r2SCAN gives Y3Au4Ga7 in C2/m a Re(ε) at 633 nm of -11 and an imaginary part of the dielectric function at 633 nm of 24.
r2SCAN+rVV10 gives lead(II) telluride (PbTe) in Pm$\bar{3}$m a volume-normalized absorption cross section of a small nanosphere in water (400–700 nm) of 9.1 μm²/μm³ and a volume-normalized absorption cross section of a small nanosphere in water (700–1350 nm) of 4.3 μm²/μm³.
r2SCAN+U predicts that PuCs$_{2}$Br$_{4}$ in I4/mmm has a net spin moment of 0.86 μ_B/atom.
r2SCAN with spin–orbit coupling predicts that YRbCs$_{2}$Cl$_{6}$ in Pmmn has a spin-orbit-induced spin splitting in the valence band of 0.00 meV, a valence-band spin-splitting constant of 0.00 eV Å, a magnitude of the conduction-band spin splitting of 0.00 meV and a k-linear conduction-band spin-splitting coefficient of 0.00 eV Å.